Calculated properties

Task: estimate the r²SCAN result for monoclinic IrNiY3 (space group C2/m).
Answer: reflectance (450 nm) 51 %, reflectance (550 nm) 53 %, reflectance (633 nm) 53 % and reflectance (650 nm) 53 %

Q: What does r²SCAN give for orthorhombic Ni6SiZn5 (space group Immm)?
A: The reflectance (450 nm) is 41 %, the reflectance (550 nm) is 56 %, the reflectance (633 nm) is 61 % and the reflectance (650 nm) is 62 %.

Task: estimate the r²SCAN result for CuAuAl4 (space group P4/mmm).
Answer: reflectance (450 nm) 53 %, reflectance (550 nm) 32 %, reflectance (633 nm) 37 % and reflectance (650 nm) 46 %

Q: What does r²SCAN give for Nd2BiO2 (space group I4/mmm)?
A: The reflectance (450 nm) is 18 %, the reflectance (550 nm) is 9 %, the reflectance (633 nm) is 57 % and the reflectance (650 nm) is 60 %.

Q: What does r²SCAN give for tetragonal GaMg4Sn3Sr2 (space group P-4m2)?
A: The reflectance (450 nm) is 53 %, the reflectance (550 nm) is 49 %, the reflectance (633 nm) is 39 % and the reflectance (650 nm) is 39 %.

Q: What does r²SCAN give for BaSn4 (space group Cmcm)?
A: The reflectance (450 nm) is 69 %, the reflectance (550 nm) is 72 %, the reflectance (633 nm) is 73 % and the reflectance (650 nm) is 74 %.

Task: estimate the r²SCAN result for orthorhombic Al2BaCu5 (space group Immm).
Answer: reflectance (450 nm) 56 %, reflectance (550 nm) 73 %, reflectance (633 nm) 81 % and reflectance (650 nm) 81 %

Task: estimate the r²SCAN result for rhombohedral B6EuNi12 (space group R-3m).
Answer: reflectance (450 nm) 48 %, reflectance (550 nm) 54 %, reflectance (633 nm) 59 % and reflectance (650 nm) 60 %

Task: estimate the r²SCAN result for cubic B12KSr (space group Fm-3m).
Answer: reflectance (450 nm) 27 %, reflectance (550 nm) 13 %, reflectance (633 nm) 6 % and reflectance (650 nm) 4 %

Task: estimate the r²SCAN result for orthorhombic Ag3Ca2Sn (space group Fmmm).
Answer: reflectance (450 nm) 63 %, reflectance (550 nm) 57 %, reflectance (633 nm) 57 % and reflectance (650 nm) 57 %

Q: What does r²SCAN give for orthorhombic Pd8PtSb2 (space group Immm)?
A: The reflectance (450 nm) is 56 %, the reflectance (550 nm) is 61 %, the reflectance (633 nm) is 62 % and the reflectance (650 nm) is 62 %.

Q: What does r²SCAN give for tetragonal Co2TiZr (space group P4/mmm)?
A: The reflectance (450 nm) is 52 %, the reflectance (550 nm) is 48 %, the reflectance (633 nm) is 49 % and the reflectance (650 nm) is 48 %.

Q: What does r²SCAN give for La2PdAl10 (space group I4/mmm)?
A: The reflectance (450 nm) is 59 %, the reflectance (550 nm) is 60 %, the reflectance (633 nm) is 62 % and the reflectance (650 nm) is 62 %.

Task: estimate the r²SCAN result for monoclinic Ga2Y3Zn4 (space group C2/m).
Answer: reflectance (450 nm) 36 %, reflectance (550 nm) 43 %, reflectance (633 nm) 56 % and reflectance (650 nm) 58 %

Q: What does r²SCAN give for tetragonal Ir5Rh4V4 (space group I4/m)?
A: The reflectance (450 nm) is 69 %, the reflectance (550 nm) is 69 %, the reflectance (633 nm) is 69 % and the reflectance (650 nm) is 69 %.

Q: What does r²SCAN give for Sc2MgAu4Sn (space group R-3m)?
A: The reflectance (450 nm) is 52 %, the reflectance (550 nm) is 56 %, the reflectance (633 nm) is 62 % and the reflectance (650 nm) is 63 %.

Q: What does r²SCAN give for orthorhombic Ca4Cu3Ge (space group Pmm2)?
A: The reflectance (450 nm) is 41 %, the reflectance (550 nm) is 52 %, the reflectance (633 nm) is 54 % and the reflectance (650 nm) is 54 %.

Q: What does r²SCAN give for V2Mo6Cr (space group P-3m1)?
A: The reflectance (450 nm) is 57 %, the reflectance (550 nm) is 60 %, the reflectance (633 nm) is 60 % and the reflectance (650 nm) is 61 %.

Task: estimate the r²SCAN result for orthorhombic Pd2RhS4 (space group Imma).
Answer: reflectance (450 nm) 45 %, reflectance (550 nm) 46 %, reflectance (633 nm) 46 % and reflectance (650 nm) 47 %

Q: What does r2SCAN+rVV10 give for tetragonal CaInSb (space group I4/mmm)?
A: The reflectance (450 nm) is 55 %, the reflectance (550 nm) is 56 %, the reflectance (633 nm) is 64 % and the reflectance (650 nm) is 64 %.

Task: estimate the r²SCAN result for hexagonal Pt2Y3Zn3 (space group P-62m).
Answer: reflectance (450 nm) 49 %, reflectance (550 nm) 56 %, reflectance (633 nm) 62 % and reflectance (650 nm) 63 %

Task: estimate the r²SCAN result for SrCu2In5 (space group Immm).
Answer: reflectance (450 nm) 67 %, reflectance (550 nm) 73 %, reflectance (633 nm) 73 % and reflectance (650 nm) 73 %

Q: What does r2SCAN+rVV10 give for cubic Ba3OSi (space group Pm-3m)?
A: The reflectance (450 nm) is 32 %, the reflectance (550 nm) is 39 %, the reflectance (633 nm) is 40 % and the reflectance (650 nm) is 39 %.

Task: estimate the r²SCAN result for cubic OsReTi2 (space group Fm-3m).
Answer: reflectance (450 nm) 50 %, reflectance (550 nm) 53 %, reflectance (633 nm) 54 % and reflectance (650 nm) 53 %

Q: What does r²SCAN give for hexagonal DyInPt2 (space group P63/mmc)?
A: The reflectance (450 nm) is 45 %, the reflectance (550 nm) is 48 %, the reflectance (633 nm) is 56 % and the reflectance (650 nm) is 57 %.

Task: estimate the r²SCAN result for cubic AgBaPtSr (space group F-43m).
Answer: reflectance (450 nm) 49 %, reflectance (550 nm) 48 %, reflectance (633 nm) 49 % and reflectance (650 nm) 49 %

Q: What does r²SCAN give for SrAu2Ge (space group Cmcm)?
A: The reflectance (450 nm) is 56 %, the reflectance (550 nm) is 51 %, the reflectance (633 nm) is 45 % and the reflectance (650 nm) is 45 %.

Q: What does r²SCAN give for AgCu3V4O12 (space group Im-3)?
A: The reflectance (450 nm) is 28 %, the reflectance (550 nm) is 30 %, the reflectance (633 nm) is 34 % and the reflectance (650 nm) is 34 %.

Task: estimate the r²SCAN result for monoclinic AlPd2Zr2 (space group C2/c).
Answer: reflectance (450 nm) 42 %, reflectance (550 nm) 52 %, reflectance (633 nm) 58 % and reflectance (650 nm) 59 %

Task: estimate the r²SCAN result for orthorhombic As2HfTe2Zr (space group Imm2).
Answer: reflectance (450 nm) 40 %, reflectance (550 nm) 38 %, reflectance (633 nm) 41 % and reflectance (650 nm) 41 %

Task: estimate the r2SCAN+U result for tetragonal Fe8O23Sr8.
Answer: reflectance (450 nm) 27 %, reflectance (550 nm) 21 %, reflectance (633 nm) 23 % and reflectance (650 nm) 24 %

Task: estimate the r²SCAN result for rhombohedral Al2LaMgPd4 (space group R-3m).
Answer: reflectance (450 nm) 48 %, reflectance (550 nm) 60 %, reflectance (633 nm) 72 % and reflectance (650 nm) 73 %